DFT results

Formula, Symmetry, Method, Remark, E_f [eV atom⁻¹]
Cu3CrSe4, "P-43m, no. 215", GGA-PBEsol, -, -0.28
BiSb3P4Se4, "P1, no. 1", r2SCAN+D3(BJ), -, -0.02
ZnMgLi2, "Fm-3m, no. 225", r²SCAN, -, -0.08
Mg4PAsI2, P2/m, DFT-LDA, -, -0.90
Zn2Mg2Sr, "I4/mmm, no. 139", MS-B86bl, -, -0.16
Zn2GeO4, Cmmm, MACE-MPA-0 (machine-learned potential), -, -1.59
SrSiSO6, P312, BEEF-vdW, -, -2.02
Be2Cd2SSe3, "Amm2, no. 38", r2SCAN+D3(BJ), doubtful: it includes the strain energy of another functional's geometry, -0.79
Cd2BeTe3, "Cc, no. 9", r²SCAN, -, -0.51
ZnCdMg2SeS3, "Pm, no. 6", HSE, -, -1.15
PtIrMg4Si2, "P-6m2, no. 187", rev-vdW-DF2, -, -0.61
SnCaF6, "Fm-3m, no. 225", PET-MAD-S 1.6 (machine-learned potential), -, -3.32
Y2PTe, "R-3m, no. 166", r²SCAN, -, -1.82
CdLi4N2, "R-3m, no. 166", r2SCAN+D4, doubtful: it includes the strain energy of another functional's geometry, -0.41
CdZn3Se2Te2, Cm, PET-OMAD-S (machine-learned potential), -, -0.50
BaAu2SnTe4, I222, PET-OMat-S (machine-learned potential), -, -0.56
SnCdTeO6, "P312, no. 149", SevenNet-l3i5 (machine-learned potential), -, -1.25
Sb3Se2, "I4/mmm, no. 139", rVV10, -, 0.15
SnAgAuPd2, "P3m1, no. 156", SCAN, doubtful: it includes the strain energy of another functional's geometry, -0.19
Ge3Pb11, "R3m, no. 160", rev-vdW-DF2, -, 0.28
LaHCl2, "P6_3/mmc, no. 194", RPA@r2SCAN, doubtful: it includes the strain energy of another functional's geometry, -2.02
Sn3Mg5Se8, "R-3m, no. 166", r²SCAN, -, -1.00
RhAuSe2, "R-3m, no. 166", PET-OMat-S (machine-learned potential), -, -0.30
Zr2WNi, P4/mmm, LAK, doubtful: it includes the strain energy of another functional's geometry, 0.00
LiScIrAs, F-43m, MS2, -, -0.73
CdGeN2, I-42d, HSE, -, 0.01
Hg3STe2, "C2, no. 5", MACE-MPA-0 (machine-learned potential), -, -0.12
CaSrTe6, "P-4, no. 81", r2SCAN+SOC, -, -0.85
GaTi6Sb, "Pm-3, no. 200", GGA-PBEsol, -, -0.38
YScGe2O7, C2, DFT-LDA, doubtful: it includes the strain energy of another functional's geometry, -2.90
Ti2MoAl, P4/mmm, RPA@r2SCAN, -, -0.31
Zr2CN, "P3m1, no. 156", optB88-vdW, doubtful: it includes the strain energy of another functional's geometry, -1.58